{"compound": "Ga6Te5S", "system": "sheet", "method": "PBE", "remark": "doubtful: the cell and its end members may not have kept one structure", "mixing energy relative to isostructural GaS and GaTe sheets [meV per atom]": 12.52}